Cd6S3SeTe2 [P31m, #157]
functional: DFT (PBE)
volume: 29.8 Å³ per atom

MoO9W2 [Cmmm, #65]
functional: DFT (PBE)
volume: 15.4 Å³ per atom